Computed values

r2SCAN ΔSCF on r2SCAN+rVV10 geometries run on bare, unpassivated (110) NiAl, N atom (bonded to H and 2 C, and to Al of the surface) of intact adsorbed HNEtMe, surface coverage 1.08 nm⁻² (remark: not checked against measurements) finished: core-level N 1s binding-energy shift (relative to N bonded to H and 2 C in gaseous HNEtMe, after adding the adsorbate-free surface's work function) = 0.37 eV, initial-state part of the N 1s shift (relative to N bonded to H and 2 C in gaseous HNEtMe, after adding the adsorbate-free surface's work function) = 2.97 eV, final-state (screening) part of the N 1s shift (relative to N bonded to H and 2 C in gaseous HNEtMe, after adding the adsorbate-free surface's work function) = -2.60 eV
LDA run on wurtzite-structure GaN containing 16.7 at.% beryllium and 16.7 at.% tin relative to total cations, fully relaxed Ga32Be8Sn8N48 supercell, one special quasi-random structure (remark: not checked against measurements) finished: unit-cell edge length a = 3.150 Å, c-axis lattice parameter = 5.121 Å